{"compound": "Ti3C2Cl", "space_group": "P-3m1", "method": "PBEsol", "magnetization M [μB/atom]": 0.00}
{"compound": "CaLa4Ti4O15", "space_group": "P-3c1", "method": "PBEsol, of the electrons alone, at long wavelengths", "index of refraction (n)": 2.474, "double refraction": 0.130}
{"compound": "TiTaVO6", "space_group": "P-421m", "method": "HSE06, on the structure from r²SCAN", "optical permittivity ε_opt": 5.49}
{"compound": "MnIr2Se4", "space_group": "Fd-3m", "method": "r²SCAN, quasi-harmonic to first order", "mean linear thermal expansion coefficient at room temperature from r2SCAN [ppm/K]": 6.2, "mean αL (r²SCAN, 300–1000 K) [ppm/K]": 6.6, "average Grüneisen parameter at room temperature (r2SCAN)": 0.95, "(∂P/∂T)_V at room temperature (r2SCAN) [MPa/K]": 1.74}
{"compound": "Ti5Cd2C3", "space_group": "R-3m", "method": "PBEsol", "calculated bandgap energy [eV]": 0.00}
{"compound": "Ba8Pd3Pt2", "space_group": "C2/m", "method": "the Boltzmann equation for a metal (on r²SCAN's electron-phonon coupling, with PBEsol's spin-orbit correction)", "electron λ_mfp (300 K, r2SCAN, any SOC correction applied) [nm]": 10.5, "intrinsic (phonon-limited) resistivity ρe-ph at room temperature (r²SCAN plus SOC correction, if any) [μΩ cm]": 49.51, "r2SCAN resistivity of a square wire of width 8 nm at room temperature, including any spin-orbit correction [μΩ cm]": 82.9, "Drude momentum relaxation time of electrons at room temperature in r2SCAN, with any spin-orbit coupling correction included [fs]": 23.6, "resistivity along the most resistive direction divided by that along the least resistive (r²SCAN, any spin-orbit correction included)": 1.85, "electrical resistivity due to phonon scattering at room temperature in the direction of highest conductivity (r²SCAN plus any spin-orbit coupling correction) [μΩ cm]": 40.66}
{"compound": "KRuO3", "space_group": "Pm-3m", "method": "HSE06", "calculated bandgap energy [eV]": 1.41}
{"compound": "Mo2MnB2(301) surface", "space_group": "P4/mbm", "method": "r2SCAN", "vacuum work function [eV]": 4.39}
{"compound": "Au5Pb", "space_group": "P6/mmm", "method": "PBEsol", "bulk elastic modulus [GPa]": 123}
{"compound": "NbO(PO4) (niobium oxyphosphate)", "space_group": "Pna21", "method": "r2SCAN", "bulk elastic modulus [GPa]": 81}
{"compound": "alpha-rhodium(III) oxide", "method": "HSEsol", "atomic volume [Å³ per atom]": 10.2}
{"compound": "Sr3Ca2Pt4Zn2P6", "space_group": "P-3m1", "method": "r2SCAN", "density of states at the Fermi level [per eV per atom]": 0.329}
{"compound": "FeSeS", "space_group": "Pmn21", "method": "r²SCAN+rVV10", "ΔE vs. competing phases [meV per atom]": 21}
{"compound": "Pa2Fe3Co", "space_group": "Pmna", "method": "r2SCAN", "crystallographic density Dx [g/cm^3]": 12.47, "ΔE vs. competing phases [meV per atom]": 48, "cohesive energy [eV/atom]": 5.29, "density of states at the Fermi level [per eV per atom]": 0.99}
{"compound": "YSc3Tc8", "space_group": "P3m1", "method": "r2SCAN", "calculated bandgap energy [eV]": 0.00}
{"compound": "Li2BeSiS4", "space_group": "P-42c", "system": "temperature: 300", "method": "Boltzmann equation in r²SCAN", "κl,avg (300 K, phonon BTE, r2SCAN) [W/m·K]": 15.49, "lattice contribution to the thermal conductivity along the least conducting axis at room temperature, calculated by solving the BTE with the r²SCAN functional [W/m·K]": 15.39, "ratio of maximum to minimum directional lattice thermal conductivity at room temperature from the Boltzmann transport equation with the r2SCAN functional": 1.02, "r2SCAN BTE mode-averaged phonon linewidth normalized by frequency at room temperature [%]": 0.87, "r2SCAN BTE coherent share of κ_lat at room temperature [%]": 1.54}